Calculated properties

Calculations on the breaking of the Ge-Si bond in a cluster model of SiGe, Ge(GeH3)(SiH3)(OH)-SiH3, on reaction with OH⁻ in the aqueous phase (3 additional explicit water molecules, 1 M etchant, associative mechanism) with LC-ωPBE-D3(BJ)/SMD//B3LYP-D4 (remark: this method missed its lab check; the change with temperature is unreliable; ωB97M-V's barriers for Ge and SiGe are far above those from measured etch rates) yield a common logarithm of the transition-state theory (TST) rate per bond per second in 1 molar etchant at 80 °C of -3.4.

With non-spin-polarized r²SCAN+rVV10//rev-vdW-DF2 in VASP, we obtain for the reaction H2* + I* → HI* + H* on Al3Ta(110) (remark: the same calculation in rev-vdW-DF2 missed its lab check; these minima needn't be the lowest) an activation barrier of the forward step, referenced to the local minimum just before the saddle point of 1.595 eV and an E_a,rev from the local minimum directly following the TS of 0.000 eV.